Cs4Ca2MgZnAs4 (I-42m) by r2SCAN → ΔHf -0.86 eV per atom
trigonal BaGe2Te3 (P-3m1, #164) by revTPSS → ΔHf -0.60 eV per atom
tetragonal InAsS4 (I-4, #82) by PBEsol → ΔHf -0.20 eV per atom
GaAl6P7 (R3m) by vdW-DF3-opt2 → ΔHf -0.61 eV per atom
monoclinic GaAl2BP4 (Pm, #6) by optPBE-vdW → ΔHf -0.45 eV per atom
orthorhombic niobium vanadium nitride NbVN2 (Pmm2, #25), 1 + 1 superlattice by RPA@r²SCAN (remark: doubtful: it includes the strain energy of another functional's geometry) → ΔHf -1.14 eV per atom
Ag2Hg2P2Se5S3 (P1) by rMS-RPBEl (remark: doubtful: it includes the strain energy of another functional's geometry) → ΔHf -0.08 eV per atom
orthorhombic lead mercury tin telluride Pb3HgSn2Te6 (Amm2, #38) by HSE06 → ΔHf -0.32 eV per atom
trigonal K2RhO2F (P-3m1, #164) by r2SCAN → ΔHf -1.78 eV per atom
tetragonal intermetallic TaPd (P4/mmm, #123) by r2SCAN → ΔHf -0.28 eV per atom
monoclinic barium palladium oxide BaPdO3 (C2/m, #12) by LDA → ΔHf -1.77 eV per atom
cubic intermetallic SrCu2 (Fd-3m, #227) by optB86b-vdW → ΔHf 0.03 eV per atom